Crystal & Space group & Case & Theory & Remark & Result \\
\hline
alpha-aluminum oxide & R-3c & Zn_Al–Zn_Al center, charge +1, spin 3/2, about C1 symmetry, nucleus: O with 3 Al at 1.88 to 2.01 Å and 1 Zn at 2.08 Å, 2.78 Å from the atom with the most spin & r2SCAN on HSE06 geometries & the ground state is unsure & ¹⁷O nuclear quadrupole coupling e²Qq/h -4.52 MHz; spin density integrated over the atom's Voronoi cell 0.275 electrons \\
HfO2 (hafnia) & Pca21 & point defect Sc_Hf, charge +1, spin 1, about C1 symmetry, nucleus: O with 1 Sc at 2.15 Å and 2 Hf at 2.23 to 2.25 Å, with the most spin, mean of 2 alike & r2SCAN on HSE06 geometries & a lower, rearranged state exists; the electron may be partly the host's own & ¹⁷O nuclear quadrupole coupling e²Qq/h -11.7 MHz; spin density integrated over the atom's Voronoi cell 0.711 electrons \\
monoclinic zirconium dioxide & - & Nb_Zr–Sr_Zr center, charge -2, spin 1/2, about C1 symmetry, nucleus: O with 3 Zr at 2.07 to 2.34 Å and 1 Nb at 2.29 Å, 2.29 Å from the atom with the most spin & hybrid DFT (HSE06) & the sign means little, as η is near 1 & ¹⁷O nuclear quadrupole coupling e²Qq/h -1.13 MHz; quadrupolar asymmetry parameter ηQ 0.92 \\
MgO (magnesia) & Fm-3m & Na_Mg–V_Mg center, charge +1, spin 2, about C2v symmetry, nucleus: O with 4 Mg at 2.02 to 2.21 Å and 1 Na at 2.25 Å, with the most spin, mean of 2 alike & r2SCAN on HSE06 geometries & - & ¹⁷O nuclear quadrupole coupling e²Qq/h -12.7 MHz; spin density integrated over the atom's Voronoi cell 0.704 electrons \\
HfZrO4 (HZO) & Pc & point defect Sb_Hf, polar orthorhombic phase, Hf and Zr in alternate (001) planes, charge 0, spin 1/2, about C1 symmetry, nucleus: O with 2 Zr at 2.11 to 2.23 Å, 1 Hf at 2.19 Å and 1 Sb at 2.33 Å, 2.33 Å from the atom with the most spin & r2SCAN on HSE06 geometries & this charge is never the stable one & ¹⁷O nuclear quadrupole coupling e²Qq/h -2.28 MHz; spin density integrated over the atom's Voronoi cell 0.098 electrons \\